r²SCAN+rVV10 gives a (001) slab of lead tetrafluoride (I4/mmm) (F-terminated, with PbF2 beneath) an outer atoms move out from slab middle (F) of -0.02 Å.
r²SCAN+U gives a (10-10) slab of F9 Fe2 Sc1 (P-3m1) (terminated by half a plane of F, with FeF, 2 F and ScF beneath) an outer atoms move out from slab middle (F) of 0.57 Å.
r²SCAN+rVV10 gives a (10-10) slab of wurtzite magnesium telluride (MgTe-terminated, with MgTe beneath) an outer atoms move out from slab middle (Mg) of -0.64 Å and an outer atoms move out from slab middle (Te) of 0.21 Å.
r²SCAN predicts that a (001) slab of Mo1 Ru3 (Pmmn) (terminated by 2 Ru, with MoRu beneath) has an outer atoms move out from slab middle (Ru) of -0.10 Å.
r²SCAN gives a (10-1) slab of yttrium pentaphosphide (P2_1/m) (P-terminated, with YP2 beneath) an outer atoms move out from slab middle (P) of 0.23 Å.
r²SCAN predicts that a (0001) slab of In3 Pd2 (P-3m1) (In-terminated, with Pd beneath) has an outer atoms move out from slab middle (In) of -0.04 Å.
r²SCAN+rVV10 predicts that a (100) slab of Ag2 Hg1 Se2 Si1 Te2 (C2) (Ag-terminated, with Te beneath) has an outer atoms move out from slab middle (Ag) of -1.18 Å.
r²SCAN gives the (101) surface of Zr2Rh (I4/mcm) (ending in Zr over Rh) an outer atoms move out from slab middle (Zr) of -0.12 Å.